Computed values

According to RPBE, B-segregated Ru(0001)/TiN(001) coincidence interface (one solute per 1.01 nm² of interface, lattice-matched at 16:11 surface cells with a 4.3° twist, mismatch strain of 3.1% and -0.2% taken up by TiN) (remark: the same calculation in r2SCAN missed its lab check; an idealized interface, with no sites tried inside the TiN) has a change in Griffith work of interfacial separation per solute atom (Rice-Wang, negative if embrittling), solute on the ruthenium fracture surface of 0.51 eV.
According to r²SCAN, dissolved Rh in Ni2Si (Pnma) (rich limits set by the pure elements or spontaneous vacancies, ignoring other compounds) (remark: not checked against measurements) has a Ni-rich equilibrium activation enthalpy of interstitial diffusion, with its most stable site as the zero of energy of 4.74 eV and a Si-rich equilibrium activation enthalpy of interstitial diffusion, with its most stable site as the zero of energy of 5.53 eV.
According to r²SCAN, heavily O-doped GaAlAs2 (P-4m2) with 1.56% substitution on the As sublattice (3.4×10²⁰ cm⁻³) (ordered alloy, periodic array of neutral dopants, at the undoped r2SCAN lattice, site symmetry mm2, no spin-orbit coupling) (remark: not checked against measurements; another form is close in energy, and other methods may prefer it) has a doping-induced shift of the lowest sublevel of the split conduction band edge (majority spin) of -0.086 eV, a share of spectral weight held by the lowest level resulting from the splitting of the majority-spin CBM of 27 %, a shift ΔE of the second-lowest CBM-derived majority-spin level upon doping of 0.051 eV, a majority-spin weight of the second-lowest level split from the CBM of 30 %, a majority-spin ΔE_CB of the third-lowest split conduction band edge level on doping of 0.127 eV and a third-lowest split CB-edge level spectral weight, majority spin of 21 %.
At the LC-ωPBE-D3(BJ)/SMD//B3LYP-D4 level, the aqueous reaction of HF with Hf(OH)3-NHHf(OH)3 (a model cluster for the oxidised surface of hafnium nitride) that breaks the Hf–N bond (3 extra explicit H2O, [etchant] = 1 M, incoming ligand coordinates to the metal first) (remark: this method missed its lab check; includes the metal's uptake of water; the metal may hold too few waters; forms with a further bridge, which can be much lower, were left out) shows a relative free energy of the pre-cleavage intermediate carrying a new non-aqua ligand on the metal (25 °C, sum of isolated reactants set to zero) of -221.7 kJ mol⁻¹.
According to r2SCAN+rVV10, SiMe4 adsorbed on bare monoclinic HfO2(001) (molecular adsorption, coverage 0.95 nm⁻²) (remark: not checked against measurements; the surface is metastable, as it has a lower form) has an E_slab+ads − E_slab − E_ads,free of -0.67 eV.
At the PBEsol on HSE06 geometries level, yttrium-site silicon paired with oxygen-site nitrogen in cubic Y2O3 (#206) (charge -1, spin 1/2, on the Y site with 6 O at a mean 2.28 Å, about C1 symmetry, nucleus: O with 4 Y at 2.22 to 2.38 Å, 2.38 Å from the atom with the most spin) (remark: this charge is never the stable one) shows a ¹⁷O isotropic hyperfine coupling constant of -16.1 MHz, a ¹⁷O anisotropic hfi parameter (A∥ − a)/2 of -2.53 MHz, an e²qQ/h for ¹⁷O of -0.91 MHz and a N↑ − N↓ in the atom's Voronoi cell of 0.054 electrons.
At the HSE level, N_O with added H near the a-Al2O3/a-InGaZnO4 interface (in the amorphous InGaZnO4, 6.6 Å away from interface 2) (remark: one site in one model; a metastable level; the glass itself may hold the carrier; the passivant doesn't stay bonded at the defect; includes a wider rearrangement of the stack; an unsure charge correction; its depth differs with its charge; this method missed its lab check) shows an E_t − E_v (+3/+2), a-InGaZnO4 of 0.77 eV.
According to ωB97M-V/SMD//B3LYP-D4 with no outer waters, [ReO3(C2H4O2)(OH)] in water (distorted trigonal bipyramidal, singlet, ligand bound by 1 carboxyl O, protonated at carboxyl O; ligand, in any protonation state: acetate) has a Wiberg bond order between rhenium and the coordinated carboxyl oxygen of 0.13, a lowest Wiberg bond index (WBI) among the rhenium–oxo bonds of 1.51, a greatest Wiberg BO of any Re–oxo bond of 1.58 and a bond order between rhenium and coordinated OH⁻ from Wiberg analysis of 0.79.